DFT results

sapphire (Al2O3), calcium-copper pair (Ca_{Al}–Cu_{i}), charge +1, spin 1/2, about C1 symmetry, nucleus: O with 4 Al at 1.89 to 2.09 Å and 1 Cu at 2.03 Å, 2.03 Å from the atom with the most spin | DD-PBE0 on HSE06 geometries | a_iso(¹⁷O): -11.1 MHz | ¹⁷O dipolar hyperfine coupling T (A∥ = a_iso + 2T): -5.72 MHz | ¹⁷O nuclear quadrupole coupling e²Qq/h: 2.51 MHz | Voronoi spin population of the atom: 0.024 electrons
m-HfO2, interstitial silver (Ag_{i}), charge 0, spin 1/2, about C1 symmetry, nucleus: O with 3 Hf at 2.03 to 2.15 Å, 2.56 Å from the atom with the most spin | PBEsol on HSE06 geometries (remark: this charge is never the stable one) | a_iso(¹⁷O): -7.97 MHz | ¹⁷O dipolar hyperfine coupling T (A∥ = a_iso + 2T): -6.86 MHz | Voronoi spin population of the atom: 0.055 electrons